Relaxed structures from a DFT study of a Ga vacancy near the interface of Al2SiO5 on GaN(0001)

They can include metastable forms and reference structures, such as a clean host or a free molecule. Learned potentials proposed many of the starting structures, and made any amorphous part.

A periodic cell (Al30Ga74H4N75O76Si15, charge +1), relaxed in r2SCAN:
274
Lattice="11.4785 0 0 -0.4415 11.47 0 0.5053 -0.5656 23.5528" pbc="T T T"
N 0.509 1.664 0.043
N 2.717 3.985 0.048
N 8.036 5.591 0.044
N 10.31 7.833 0.007
N 1.041 10.11 0.049
N 3.626 0.83 0.064
N 4.255 9.051 0.06
N 9.438 10.912 0.059
N 4.843 6.791 0.401
Ga 8.494 0.74 0.508
Ga 5.379 1.519 0.541
Ga 1.434 5.356 0.548
Ga 10.71 3.005 0.622
Ga 7.565 3.757 0.555
Ga 9.898 6.009 0.563
Ga 6.815 6.982 0.608
N 3.997 7.693 0.605
Ga 0.659 8.272 0.58
Ga 5.96 9.873 0.602
Ga 2.854 10.437 0.637
Ga 2.285 2.178 0.672
Ga 4.441 4.592 0.653
Ga 9.04 9.109 0.679
Ga -0.267 11.38 0.713
N 8.5 0.69 2.482
N 5.423 1.47 2.504
N 7.62 3.763 2.513
N 1.497 5.345 2.531
N 9.848 6.048 2.532
N 0.663 8.306 2.542
N 5.872 9.87 2.546
N 2.344 2.192 2.599
N 10.732 2.993 2.573
N 4.529 4.588 2.585
N 6.732 6.849 2.559
N 9.014 9.104 2.605
N 2.831 10.548 2.58
N -0.29 11.376 2.628
Ga 6.741 0.199 3.19
Ga 3.681 0.902 3.205
Ga 0.568 1.708 3.239
Ga 8.946 2.486 3.166
Ga 5.856 3.268 3.177
Ga 2.766 4.012 3.195
Ga 11.191 4.796 3.181
Ga 8.07 5.546 3.175
Ga 4.927 6.402 3.232
Ga 2.025 7.09 3.232
Ga 10.348 7.81 3.202
Ga 7.226 8.615 3.219
Ga 4.117 9.233 3.248
Ga 1.046 10.092 3.229
Ga 9.399 10.904 3.219
N 6.753 0.19 5.139
N 8.955 2.477 5.12
N 5.86 3.244 5.125
N 2.773 3.997 5.147
N 11.183 4.773 5.132
N 8.08 5.541 5.128
N 3.661 0.93 5.156
N 0.572 1.703 5.182
N 4.989 6.308 5.174
N 1.921 7.071 5.184
N 10.315 7.836 5.153
N 7.203 8.605 5.159
N 4.116 9.354 5.193
N 1.026 10.121 5.176
N 9.402 10.899 5.161
Ga 0.133 -0.084 5.824
Ga 8.521 0.701 5.791
Ga 5.421 1.463 5.782
Ga 2.341 2.215 5.81
Ga 10.723 2.99 5.774
Ga 7.63 3.75 5.764
Ga 4.538 4.518 5.782
Ga 1.464 5.281 5.794
Ga 9.857 6.047 5.765
Ga 6.755 6.815 5.788
Ga 3.679 7.575 5.849
Ga 0.595 8.345 5.829
Ga 8.975 9.106 5.795
Ga 5.877 9.877 5.813
Ga 2.785 10.623 5.835
N 8.525 0.695 7.737
N 5.408 1.467 7.726
N 10.724 2.985 7.724
N 7.627 3.743 7.714
N 4.526 4.52 7.729
N 1.461 5.284 7.74
N 9.858 6.046 7.709
N 6.735 6.809 7.731
N 8.963 9.098 7.746
N 11.598 -0.091 7.788
N 2.331 2.21 7.775
N 3.67 7.571 7.778
N 0.595 8.362 7.781
N 5.858 9.874 7.76
N 2.773 10.62 7.795
Ga 8.081 5.541 8.312
Ga 6.746 0.205 8.352
Ga 3.664 0.929 8.414
Ga 0.547 1.702 8.39
Ga 8.963 2.482 8.368
Ga 5.847 3.254 8.361
Ga 2.774 4.01 8.395
Ga 11.176 4.766 8.355
Ga 4.973 6.286 8.415
Ga 1.91 7.064 8.409
Ga 10.303 7.828 8.37
Ga 7.189 8.589 8.38
Ga 9.378 10.875 8.42
Ga 4.098 9.339 8.451
Ga 1.015 10.141 8.483
N 8.092 5.554 10.238
N 6.732 0.231 10.275
N 8.967 2.496 10.328
N 5.832 3.269 10.305
N 11.184 4.758 10.306
N 1.911 7.061 10.341
N 10.327 7.815 10.31
N 7.169 8.576 10.32
N 3.655 0.921 10.381
N 0.52 1.694 10.356
N 2.755 4.008 10.361
N 4.957 6.266 10.369
N 4.089 9.309 10.403
N 9.329 10.863 10.393
N 0.997 10.172 10.501
Ga 7.615 3.797 10.847
Ga 5.42 1.47 10.934
Ga 2.302 2.208 10.887
Ga 9.849 6.041 10.859
Ga 6.736 6.783 10.899
Ga 5.867 9.891 10.916
Ga 8.464 0.719 10.959
Ga 10.716 3.008 10.973
Ga 4.517 4.511 11.04
Ga 1.447 5.302 10.963
Ga 0.598 8.326 10.969
Ga 8.937 9.029 11.015
Ga 11.5 -0.063 11.051
Ga 3.658 7.528 11.127
Ga 2.832 10.603 11.132
H 9.079 8.719 12.502
O 5.994 10.355 12.63
O 7.578 3.827 12.695
O 9.795 5.668 12.705
O 6.836 6.402 12.686
O 8.36 1.078 12.829
O 5.457 1.817 12.796
O 2.242 2.072 12.752
O 0.956 8.19 12.796
O 11.082 0.363 12.904
O 11.112 3.152 12.884
O 4.159 4.169 12.898
O 1.178 5.467 12.858
O 3.56 7.087 12.905
O 3.292 10.504 12.912
Al 7.12 2.256 13.393
Al 0.615 1.764 13.51
Al 11.145 4.827 13.487
Al 8.19 5.433 13.499
Al 3.872 2.242 13.595
Al 2.12 6.693 13.782
Al 9.501 0.171 13.898
O 8.115 10.091 14.045
Si 6.428 10.076 14.119
Si 0.536 8.843 14.223
Al 6.353 7.043 14.295
Si 4.253 4.784 14.425
Si 2.857 10.829 14.412
O 10.479 8.93 14.518
O 1.322 10.231 14.469
O 8.133 7.044 14.614
O 5.921 8.643 14.642
O 3.462 0.933 14.706
O 8.702 4.481 14.887
O 5.526 5.617 14.853
Al 8.82 8.643 14.88
O 7.128 2.336 15.069
O 4.078 3.268 15.115
O 2.903 5.506 15.071
O 1.124 7.549 15.116
O 6.441 -0.297 15.193
O 0.762 1.676 15.183
O 11.169 5.226 15.268
O 9.705 0.714 15.496
O 3.52 10.285 15.873
Si 9.733 4.735 16.023
Si 6.641 2.403 16.543
Al 11.546 6.74 16.457
O 8.597 9.195 16.473
Al 0.994 0.775 16.576
Al 5.568 -0.382 16.674
Al 3.563 2.35 16.667
O 5.263 1.513 16.838
O 10.051 3.339 16.843
O 1.697 3.489 16.911
Al 2.698 5.005 16.894
O 0.708 10.535 16.906
Al 9.436 1.352 17.028
O 9.687 6.089 16.964
O 6.567 3.876 17.144
O 2.624 0.957 17.307
O 1.438 6.156 17.439
Al 2.606 10.625 17.421
O 6.742 6.869 17.528
O 11.119 8.108 17.468
O 7.715 1.607 17.553
O 3.872 6.671 17.567
Al 11.661 3.21 17.683
O 3.93 3.869 17.693
O 6.498 10.162 17.799
O 11.257 1.367 17.888
Si 8.101 9.702 17.868
Si 0.348 9.395 18.021
Al 8.426 6.757 18.185
O 1.989 9.038 18.237
O 4.161 10.805 18.249
O 9.311 -0.285 18.267
Si 5.333 6.987 18.273
Al 2.406 7.303 18.442
Al 5.493 4.055 18.47
O 8.366 8.442 18.878
O 11.258 4.076 19.134
O 5.009 8.291 19.195
Al 5.397 10.064 19.242
O 11.192 10.181 19.247
Al 10.704 0.14 19.27
O 8.744 5.31 19.279
O 5.455 5.636 19.29
Al 7.457 1.799 19.407
O 9.107 2.537 19.455
O 6.165 2.966 19.677
Si 9.714 4.095 19.663
O 6.966 0.17 20.029
O 2.182 6.954 20.077
O 10.667 0.893 20.919
Al 5.743 5.961 20.991
O 5.394 9.944 21.126
O 2.367 4.68 21.202
O 9.429 7.417 21.239
O 1.781 -0.413 21.305
O 1.404 2.541 21.28
O 10.071 3.791 21.285
O 11.555 5.923 21.254
O 6.449 7.508 21.287
O 8.068 9.979 21.311
O 7.6 2.096 21.385
O 4.571 2.407 21.433
O 0.349 8.581 21.42
Al 9.405 2.14 21.536
Al 0.444 4.223 21.511
Si 2.551 6.292 21.49
O 4.194 6.586 21.5
O 3.046 9.029 21.468
Si 6.732 10.843 21.494
Si 6.128 2.943 21.581
Al 8 8.25 21.609
Al 4.68 8.351 21.588
Al 0.844 0.956 21.737
Al 3.045 3.158 21.748
O 6.302 4.556 21.731
Si 10.915 7.276 21.784
Si 1.589 9.553 21.828
H 4.086 0.277 22.595
H 8.546 5.038 22.576
H 9.946 10.283 22.591
N 2.14 6.454 23.156
N 7.169 -0.319 23.276
N 9.452 1.946 23.435
N 6.26 2.758 23.487
N 11.692 4.155 23.474
N 7.832 8.142 23.533

A periodic cell (Al30Ga74H4N75O76Si15, charge +1), relaxed in r2SCAN:
274
Lattice="11.4785 0 0 -0.4415 11.47 0 0.5053 -0.5656 23.5528" pbc="T T T"
N 0.457 1.652 0.035
N 2.64 3.924 0.029
N 10.251 7.836 0.002
N 7.265 8.721 0.025
N 3.599 0.795 0.072
N 7.877 5.656 0.094
N 0.993 10.116 0.074
N 9.395 10.906 0.066
N 4.235 9.043 0.239
Ga 8.479 0.756 0.512
Ga 5.373 1.437 0.541
Ga 1.388 5.348 0.531
Ga 10.678 3.017 0.615
Ga 7.532 3.78 0.553
Ga 9.81 6.022 0.551
Ga 0.594 8.28 0.578
Ga 5.925 9.921 0.65
Ga 2.225 2.114 0.667
Ga 4.367 4.248 0.664
Ga 8.989 9.105 0.697
Ga 2.813 10.408 0.685
Ga -0.317 11.373 0.724
Ga 6.605 7.09 0.75
N 4.389 7.678 0.927
N 3.898 7.685 2.366
N 8.522 0.728 2.487
N 5.426 1.473 2.506
N 7.625 3.775 2.513
N 4.542 4.559 2.526
N 1.483 5.333 2.5
N 9.859 6.059 2.522
N 0.621 8.344 2.53
N 2.333 2.214 2.59
N 10.734 3.011 2.567
N 6.803 6.859 2.64
N 9.013 9.126 2.62
N 5.953 9.953 2.586
N 2.809 10.621 2.609
N -0.299 11.4 2.637
Ga 2.003 7.109 3.067
Ga 6.783 0.253 3.216
Ga 3.67 0.947 3.216
Ga 0.56 1.727 3.243
Ga 8.96 2.509 3.169
Ga 5.88 3.256 3.177
Ga 2.75 4.03 3.184
Ga 11.193 4.809 3.167
Ga 8.11 5.549 3.185
Ga 5.04 6.335 3.201
Ga 10.338 7.827 3.201
Ga 4.199 9.422 3.223
Ga 1.037 10.117 3.236
Ga 9.399 10.924 3.229
Ga 7.243 8.65 3.261
N 8.968 2.499 5.123
N 5.869 3.266 5.119
N 2.786 4.017 5.128
N 11.198 4.797 5.12
N 8.096 5.552 5.138
N 4.994 6.319 5.13
N 1.963 7.104 5.063
N 6.768 0.225 5.161
N 3.669 0.961 5.164
N 0.579 1.724 5.184
N 10.325 7.851 5.152
N 7.215 8.629 5.191
N 4.134 9.386 5.162
N 1.032 10.144 5.178
N 9.408 10.918 5.171
Ga 1.485 5.325 5.749
Ga 0.141 -0.065 5.828
Ga 8.537 0.726 5.806
Ga 5.428 1.488 5.794
Ga 2.346 2.239 5.811
Ga 10.736 3.017 5.774
Ga 7.642 3.767 5.769
Ga 4.545 4.539 5.776
Ga 9.87 6.064 5.766
Ga 6.764 6.829 5.78
Ga 3.692 7.602 5.799
Ga 0.622 8.353 5.789
Ga 8.993 9.124 5.809
Ga 5.888 9.904 5.823
Ga 2.795 10.645 5.827
N 8.537 0.715 7.749
N 5.416 1.489 7.734
N 10.735 3.005 7.724
N 7.634 3.759 7.718
N 4.535 4.54 7.719
N 1.475 5.313 7.706
N 9.868 6.062 7.708
N 6.74 6.824 7.724
N 3.681 7.593 7.739
N 11.607 -0.074 7.79
N 2.338 2.233 7.773
N 0.613 8.374 7.751
N 8.975 9.114 7.756
N 5.866 9.896 7.765
N 2.784 10.639 7.787
Ga 11.193 4.787 8.344
Ga 8.09 5.559 8.309
Ga 6.755 0.226 8.358
Ga 3.671 0.949 8.413
Ga 0.556 1.721 8.391
Ga 8.975 2.503 8.373
Ga 5.854 3.276 8.364
Ga 2.779 4.035 8.383
Ga 4.978 6.309 8.404
Ga 1.925 7.084 8.392
Ga 10.322 7.843 8.361
Ga 7.197 8.605 8.379
Ga 4.105 9.356 8.444
Ga 9.389 10.892 8.427
Ga 1.026 10.153 8.47
N 8.099 5.57 10.235
N 6.741 0.248 10.28
N 8.977 2.513 10.332
N 5.837 3.287 10.307
N 11.196 4.774 10.295
N 1.92 7.079 10.326
N 10.34 7.829 10.3
N 7.175 8.591 10.321
N 3.662 0.938 10.38
N 0.528 1.708 10.355
N 2.761 4.027 10.352
N 4.961 6.285 10.36
N 4.095 9.325 10.399
N 9.337 10.877 10.398
N 1.006 10.185 10.491
Ga 7.622 3.813 10.848
Ga 5.426 1.487 10.935
Ga 2.309 2.225 10.886
Ga 9.859 6.055 10.852
Ga 6.742 6.797 10.897
Ga 5.874 9.908 10.92
Ga 11.509 -0.05 11.049
Ga 8.474 0.736 10.963
Ga 10.727 3.025 10.971
Ga 4.521 4.53 11.039
Ga 1.455 5.322 10.957
Ga 0.608 8.342 10.965
Ga 8.947 9.039 11.011
Ga 3.663 7.544 11.124
Ga 2.838 10.62 11.13
H 9.092 8.709 12.495
O 5.976 10.374 12.636
O 7.58 3.834 12.694
O 9.8 5.672 12.697
O 6.836 6.403 12.681
O 8.367 1.089 12.831
O 5.462 1.826 12.797
O 2.249 2.075 12.752
O 1.179 5.48 12.85
O 0.957 8.205 12.792
O 11.087 0.37 12.901
O 11.123 3.16 12.882
O 4.158 4.178 12.894
O 3.557 7.096 12.9
O 3.283 10.536 12.915
Al 7.126 2.265 13.397
Al 0.62 1.768 13.512
Al 11.15 4.835 13.484
Al 8.196 5.438 13.495
Al 3.877 2.245 13.594
Al 2.124 6.695 13.785
Al 9.505 0.173 13.897
O 8.113 10.094 14.025
Si 6.426 10.08 14.12
Si 0.535 8.849 14.224
Al 6.356 7.042 14.291
Si 4.25 4.787 14.425
Si 2.855 10.839 14.423
O 10.478 8.942 14.517
O 1.324 10.234 14.479
O 8.138 7.046 14.607
O 5.92 8.642 14.628
O 3.464 0.946 14.725
O 8.703 4.479 14.881
O 5.522 5.622 14.851
Al 8.818 8.649 14.871
O 7.128 2.327 15.074
O 4.086 3.27 15.111
O 2.896 5.501 15.068
O 1.119 7.548 15.112
O 6.444 -0.312 15.215
O 0.765 1.661 15.183
O 11.167 5.225 15.265
O 9.704 0.71 15.499
O 3.517 10.284 15.882
Si 9.733 4.726 16.02
Si 6.634 2.379 16.547
Al 11.542 6.736 16.461
O 8.564 9.217 16.452
Al 0.986 0.77 16.584
Al 3.571 2.316 16.643
Al 5.13 11.06 16.701
O 5.259 1.487 16.842
O 10.04 3.333 16.848
O 1.663 3.497 16.913
Al 2.686 4.995 16.903
O 0.707 10.528 16.919
Al 9.425 1.335 17.036
O 9.683 6.075 16.966
O 6.554 3.848 17.156
O 2.617 0.95 17.312
Al 2.596 10.614 17.432
O 1.424 6.154 17.456
O 6.729 6.797 17.505
O 11.098 8.111 17.453
O 7.701 1.578 17.558
O 3.851 6.607 17.56
Al 11.643 3.204 17.699
O 3.91 3.83 17.689
O 6.476 10.149 17.821
O 11.241 1.354 17.894
Si 8.078 9.684 17.863
Si 0.34 9.381 18.025
Al 8.406 6.726 18.173
Si 5.322 6.938 18.248
O 1.977 9.015 18.245
O 9.292 -0.304 18.276
O 4.145 10.779 18.272
Al 5.468 4.024 18.47
Al 2.411 7.283 18.467
O 8.344 8.409 18.846
O 5.007 8.246 19.131
O 11.235 4.059 19.157
Al 10.684 0.12 19.274
O 8.711 5.285 19.271
O 5.426 5.604 19.3
Al 5.36 9.996 19.268
O 11.181 10.167 19.251
Al 7.438 1.757 19.415
O 9.088 2.512 19.446
O 6.138 2.935 19.683
Si 9.68 4.074 19.661
O 6.914 0.133 20.058
O 2.216 6.943 20.11
O 10.634 0.873 20.924
Al 5.684 5.939 21.002
O 2.324 4.676 21.241
O 11.526 5.934 21.245
O 9.386 7.413 21.241
O 5.377 9.86 21.172
O 1.775 -0.424 21.314
O 1.359 2.526 21.26
O 10.023 3.79 21.286
O 8.043 9.934 21.309
O 7.581 2.089 21.365
O 4.527 2.379 21.427
O 6.406 7.457 21.378
O 0.329 8.577 21.43
Al 9.377 2.133 21.538
Si 6.091 2.909 21.547
Al 0.397 4.229 21.495
Si 2.532 6.289 21.544
Si 6.705 10.79 21.504
O 4.176 6.549 21.621
O 3.034 9 21.563
Al 0.813 0.938 21.729
Al 2.997 3.131 21.721
Al 7.954 8.216 21.668
O 6.205 4.524 21.768
Si 10.874 7.28 21.781
Al 4.649 8.304 21.841
Si 1.568 9.546 21.858
H 4.059 0.235 22.602
H 8.356 5.129 22.626
H 9.906 10.273 22.599
N 2.106 6.46 23.203
N 7.175 -0.323 23.269
N 9.421 1.964 23.436
N 6.257 2.659 23.459
N 11.63 4.167 23.461

A periodic cell (Al30Ga74H4N75O76Si15, charge +1), relaxed in r2SCAN:
274
Lattice="11.4785 0 0 -0.4415 11.47 0 0.5053 -0.5656 23.5528" pbc="T T T"
N 0.519 1.657 0.044
N 10.309 7.827 0.011
N 1.012 10.127 0.047
N 3.619 0.928 0.053
N 2.8 4.034 0.069
N 8.083 5.559 0.061
N 9.386 10.849 0.065
N 4.117 9.165 0.245
Ga 8.512 0.747 0.514
N 3.941 8.038 0.461
Ga 5.399 1.527 0.556
Ga 10.731 3.011 0.626
Ga 7.608 3.742 0.55
Ga 4.624 4.668 0.63
Ga 1.49 5.362 0.594
Ga 9.903 5.998 0.588
Ga 6.551 6.724 0.63
Ga 0.636 8.289 0.624
Ga 2.282 2.269 0.696
Ga 8.955 9.018 0.684
Ga 6.088 9.926 0.652
Ga 2.672 10.701 0.741
Ga -0.334 11.383 0.718
N 8.498 0.7 2.48
N 5.42 1.467 2.51
N 7.628 3.751 2.511
N 9.854 6.044 2.547
N 5.883 9.914 2.546
N 2.32 2.222 2.612
N 10.723 2.989 2.573
N 4.542 4.531 2.588
N 1.461 5.324 2.554
N 6.75 6.823 2.591
N 0.591 8.338 2.562
N 8.966 9.099 2.603
N 2.779 10.648 2.62
N -0.32 11.384 2.629
N 3.674 7.613 2.7
Ga 6.748 0.224 3.208
Ga 3.668 0.974 3.245
Ga 0.553 1.714 3.249
Ga 8.948 2.489 3.176
Ga 5.866 3.263 3.185
Ga 2.773 4.039 3.2
Ga 11.183 4.786 3.196
Ga 8.077 5.542 3.178
Ga 4.967 6.333 3.214
Ga 1.94 7.087 3.224
Ga 10.306 7.816 3.215
Ga 7.192 8.585 3.223
Ga 4.111 9.351 3.249
Ga 9.373 10.893 3.22
Ga 1.003 10.102 3.264
N 6.747 0.2 5.15
N 8.951 2.477 5.128
N 5.86 3.245 5.136
N 11.171 4.772 5.146
N 8.077 5.538 5.138
N 3.651 0.955 5.182
N 0.562 1.706 5.191
N 2.765 4.009 5.158
N 4.982 6.301 5.177
N 1.882 7.078 5.191
N 10.291 7.842 5.164
N 7.18 8.61 5.166
N 4.104 9.395 5.196
N 1.009 10.131 5.198
N 9.387 10.898 5.163
Ga 11.594 -0.077 5.836
Ga 8.515 0.705 5.8
Ga 5.418 1.474 5.799
Ga 2.327 2.235 5.824
Ga 10.714 2.995 5.785
Ga 7.627 3.753 5.772
Ga 4.533 4.526 5.787
Ga 1.453 5.293 5.801
Ga 9.846 6.048 5.773
Ga 6.739 6.809 5.785
Ga 3.663 7.585 5.797
Ga 0.575 8.346 5.84
Ga 8.952 9.107 5.801
Ga 5.862 9.885 5.822
Ga 2.772 10.641 5.849
N 8.518 0.698 7.746
N 5.402 1.471 7.74
N 10.716 2.988 7.736
N 7.622 3.744 7.724
N 4.519 4.52 7.738
N 9.852 6.05 7.719
N 6.73 6.81 7.733
N 11.585 -0.086 7.799
N 2.32 2.217 7.787
N 1.453 5.288 7.751
N 3.661 7.58 7.752
N 0.583 8.37 7.793
N 8.953 9.101 7.753
N 5.85 9.88 7.768
N 2.761 10.63 7.806
Ga 8.074 5.545 8.314
Ga 6.738 0.208 8.358
Ga 3.656 0.938 8.419
Ga 0.539 1.707 8.399
Ga 8.957 2.485 8.374
Ga 5.842 3.26 8.366
Ga 2.767 4.017 8.398
Ga 11.17 4.77 8.36
Ga 4.961 6.296 8.399
Ga 1.908 7.071 8.399
Ga 10.294 7.832 8.377
Ga 7.179 8.589 8.377
Ga 4.085 9.339 8.44
Ga 9.368 10.875 8.427
Ga 1.004 10.146 8.487
N 8.088 5.555 10.242
N 6.727 0.233 10.281
N 8.963 2.496 10.335
N 5.829 3.272 10.311
N 11.178 4.76 10.313
N 1.91 7.065 10.338
N 10.325 7.818 10.318
N 7.164 8.575 10.317
N 3.65 0.927 10.386
N 0.515 1.696 10.365
N 2.751 4.011 10.366
N 4.951 6.271 10.36
N 4.08 9.311 10.398
N 9.323 10.861 10.403
N 0.992 10.174 10.508
Ga 7.612 3.799 10.848
Ga 5.415 1.474 10.935
Ga 2.298 2.212 10.889
Ga 9.844 6.044 10.86
Ga 6.729 6.785 10.891
Ga 5.86 9.889 10.901
Ga 8.459 0.719 10.96
Ga 10.711 3.01 10.975
Ga 4.514 4.518 11.031
Ga 1.444 5.307 10.956
Ga 0.599 8.327 10.968
Ga 8.928 9.026 11.018
Ga 11.495 -0.063 11.051
Ga 3.656 7.53 11.121
Ga 2.828 10.609 11.123
H 9.054 8.691 12.503
O 5.989 10.323 12.621
O 7.576 3.829 12.697
O 9.794 5.672 12.709
O 6.831 6.406 12.681
O 8.355 1.075 12.83
O 5.457 1.816 12.801
O 2.243 2.075 12.758
O 0.983 8.19 12.799
O 11.081 0.362 12.903
O 11.11 3.153 12.89
O 4.165 4.174 12.893
O 1.181 5.471 12.857
O 3.573 7.089 12.906
O 3.295 10.54 12.906
Al 7.12 2.257 13.392
Al 0.613 1.763 13.507
Al 11.148 4.83 13.479
Al 8.185 5.435 13.494
Al 3.874 2.253 13.59
Al 2.125 6.7 13.771
Al 9.502 0.169 13.888
O 8.119 10.089 14.036
Si 6.434 10.07 14.107
Si 0.549 8.844 14.221
Al 6.351 7.051 14.284
Si 4.261 4.792 14.417
Si 2.858 10.847 14.405
O 10.49 8.924 14.5
O 1.328 10.237 14.467
O 8.13 7.046 14.611
O 3.463 0.95 14.723
O 5.929 8.648 14.663
O 8.693 4.488 14.888
O 5.53 5.627 14.857
Al 8.83 8.64 14.858
O 7.143 2.343 15.069
O 4.091 3.277 15.11
O 2.909 5.508 15.066
O 1.131 7.551 15.122
O 6.447 -0.284 15.162
O 0.762 1.655 15.179
O 11.173 5.221 15.265
O 9.713 0.699 15.489
O 3.529 10.287 15.86
Si 9.733 4.731 16.014
Si 6.65 2.403 16.54
Al 11.553 6.725 16.453
O 8.649 9.197 16.456
Al 5.567 -0.379 16.632
Al 1.003 0.746 16.562
Al 3.562 2.329 16.638
O 5.272 1.506 16.823
O 10.057 3.32 16.813
O 1.712 3.462 16.868
Al 2.703 4.974 16.87
O 0.722 10.506 16.901
Al 9.452 1.369 17.006
O 9.694 6.081 16.962
O 6.567 3.871 17.15
O 2.63 0.936 17.304
O 1.448 6.125 17.435
Al 2.62 10.612 17.415
O 7.731 1.594 17.537
O 11.15 8.078 17.499
Al 11.675 3.195 17.643
O 3.881 6.68 17.566
O 6.747 6.87 17.588
O 3.928 3.849 17.688
Si 8.142 9.693 17.848
O 6.527 10.131 17.761
O 11.274 1.357 17.869
Si 0.367 9.38 18.029
Al 8.453 6.749 18.203
O 2.011 9.024 18.246
O 4.188 10.798 18.226
O 9.328 -0.29 18.271
Si 5.326 6.942 18.295
Al 2.395 7.276 18.431
Al 5.488 4.007 18.481
O 8.409 8.441 18.86
O 11.281 4.088 19.073
O 4.964 8.293 19.22
Al 5.471 10.15 19.207
O 11.218 10.179 19.249
Al 10.733 0.142 19.254
O 8.78 5.304 19.285
O 5.416 5.597 19.314
Al 7.505 1.763 19.389
O 9.146 2.53 19.431
O 6.181 2.883 19.642
Si 9.757 4.085 19.643
O 6.992 0.11 19.999
O 2.29 6.963 20.091
O 10.719 0.885 20.905
Al 5.789 5.877 21.028
Al 4.651 8.28 21.067
O 5.396 9.916 21.093
O 2.39 4.697 21.247
O 6.452 7.468 21.16
O 1.843 -0.419 21.299
O 7.656 2.002 21.339
O 1.458 2.546 21.302
O 10.138 3.775 21.26
O 11.637 5.943 21.279
O 9.444 7.402 21.253
O 8.058 9.908 21.338
O 4.61 2.432 21.428
O 0.377 8.573 21.419
Al 9.456 2.124 21.524
Si 2.582 6.3 21.536
O 4.247 6.558 21.544
O 3.082 8.985 21.514
Si 6.74 10.796 21.494
Si 6.196 2.885 21.573
Al 0.486 4.227 21.56
O 6.498 4.481 21.617
Al 7.976 8.173 21.638
Al 0.896 0.953 21.733
Al 3.095 3.18 21.785
Si 10.931 7.276 21.798
Si 1.617 9.545 21.828
H 4.068 0.354 22.586
H 8.567 5.018 22.595
H 9.902 10.235 22.596
N 2.206 6.497 23.224
N 7.165 -0.345 23.271
N 9.493 1.928 23.417
N 6.334 2.697 23.443
N 11.738 4.166 23.493
N 7.706 7.995 23.544
